Simulation summary

| Crystal | Case | Method | Remark | ΔE relative to the polar phase [meV per 5-atom cell] |
|---|---|---|---|---|
| single layer of Ga2S3 adopting an α-In2Se3-type lattice | at +2% biaxial strain, in a form with sixfold metals and the middle anion centred (AbCaB), on the polar form's lattice | r²SCAN | not checked against measurements | 586.43 |
| single layer of In2S3 adopting an α-In2Se3-type lattice | at +2% biaxial strain, in a form that is polar, but stacked as AbBaC, on the polar form's lattice | LDA | not checked against measurements | 5.42 |
| monolayer α-In2Se3 | at +2% biaxial strain, in a form with sixfold metals and the middle anion moved along a lattice vector, on the polar form's lattice | LDA | not checked against measurements | 33.32 |
| single layer of Ga2Se3 adopting an α-In2Se3-type lattice | at +2% biaxial strain, in a form with sixfold metals and the middle anion centred (AbCaB), on the polar form's lattice | r2SCAN+rVV10 | not checked against measurements | 553.69 |